First-principles data

| crystal | system | method | remark | result |
|---|---|---|---|---|
| decomposition of chemisorbed or physisorbed Ti(CH₃)₂ to surface-bound Ti(CH₂)(CH₃) and H on N/Ti-terminated TiN(100) | - | RPBE//rev-vdW-DF2 | the barrier may be too low, as DFT didn't follow the whole path; the top lies below the separated reactants or products | barrier height from the adsorbed reactant to the transition state 0.71 eV |
| reaction TiBr4(g) + SiCl4(g) + 4 H2(g) → TiSi(s) + 4 HBr(g) + 4 HCl(g) | - | CCSD(T) with measured sublimation enthalpies and rev-vdW-DF2's formation energy of the solid | - | 298 K reaction enthalpy 5.67 eV |
| amorphous InGaZnO₄ | Zn atom (bonded to 4 O; 3.42 Å from the defect) at interstitial H (charge +1; as a hydroxyl; nearest metals In at 2.6 Å, In at 2.7 Å, Ga at 3.0 Å, Ga at 3.0 Å and Zn at 3.4 Å) | LAK on r²SCAN geometries | such values missed their lab check; a learned potential made the glass | ⁶⁷Zn quadrupole coupling C_Q (eQV_zz/h) 25.2 MHz |
| H2S adsorbed on bare wurtzite ZnO(10-10) | coverage 0.75 per nm², reacted: split into SH (on Zn) and H (on O), 1 S-H bond opened | HSE06-D3//r²SCAN+rVV10 | not checked against measurements | energy change on reactive adsorption of the gas-phase molecule (negative if exothermic) -2.02 eV |
| gaseous PtOBr⁺ | triplet, cation of: bromooxoplatinum | ωB97M-V//ωB97X-D3(BJ) | - | electronic spin-state splitting E_quintet − E_triplet 0.52 eV |
| decomposition of chemisorbed or physisorbed SiFI₂ to surface-bound SiI₂ and F on Ni/Si-terminated NiSi(111) | - | rev-vdW-DF2 | not checked against measurements; the surface itself rearranges; a bond is so stretched that an adsorbate may be little more than its pieces | reaction energy at infinite separation of the adsorbed species -0.59 eV |
| fragmentation of gas-phase CH₂=NH into neutral HCNH and the atomic hydrogen anion upon electron capture | parent molecule: methanimine | CCSD(T)//ωB97X-D3(BJ) | not checked against measurements | 0 K thermochemical threshold energy 3.34 eV |
| the reaction RuF5(g) + 5/2 chd(g) → Ru(s) + 5/2 C6H6(g) + 5 HF(g) | chd: 1,3-cyclohexadiene | optB88-vdW//rev-vdW-DF2 | this method missed its lab check, putting depositions too far uphill | electronic energy change of the reaction, ΔE -4.58 eV; reaction Gibbs energy at 200 °C with all gaseous species at partial pressures of 1 bar -7.08 eV; reaction Gibbs energy at 300 °C with all gaseous species at partial pressures of 1 bar -7.57 eV; reaction Gibbs energy at 400 °C with all gaseous species at partial pressures of 1 bar -8.06 eV |
| a-InZnO (In:Zn = 1:5) | O atom (bonded to 1 In and 3 Zn; 2.55 Å from the defect) at an O vacancy (charge +2; the missing O was bonded to 4 Zn; nearest metals Zn at 2.0 Å, Zn at 2.4 Å, Zn at 2.4 Å, Zn at 2.5 Å and Zn at 3.2 Å) | LAK on r²SCAN geometries | such values missed their lab check; a learned potential made the glass; includes a lasting rearrangement of the glass | ¹⁷O NMR quadrupolar coupling parameter C_Q -2.54 MHz |
| hydroxylated hexagonal La2O3(0001), with 10.0 OH per nm² | Zr atom (in C9H17N2Zr; bonded to 2 N and 5 C, and to 2 O of the surface) of the adsorbed product of the step O-H* + ZrCp(NMe2)3 → O-Zr(C5H5)(NMe2)2* + HNMe2, coverage 0.83 per nm² | HSE06 ΔSCF on r²SCAN+rVV10 geometries | not checked against measurements; one of several forms of this termination; the surface is metastable, as it has a lower form; the product may have lower forms; a little less sure, as it converged slowly; less sure for a transition metal in a compound | core-level Zr 3d5/2 binding-energy shift (relative to Zr bonded to 3 N and 5 C in gaseous ZrCp(NMe2)3) -0.94 eV |
| a-InGaO (In:Ga = 1:2) | Ga atom (bonded to 4 O at 1.84 to 1.87 Å), defect-free, quenched sample 1 | LAK on r²SCAN geometries | such values missed their lab check; a learned potential made the glass | C_Q(⁷¹Ga) -19.2 MHz |
| free-standing rs-MgO(210) (bulk space group Fm-3m, thickness of 16 cation layers) | 2×1 cell, with 2 HF taken up on each face per 39 Å² cell | one-shot HSE06 on r²SCAN+rVV10 orbitals and geometries | not checked against measurements; sensitive to the arrangement of H | ΔIP vs. bare film (bulk VBM reference, mean of both surfaces) 0.78 eV |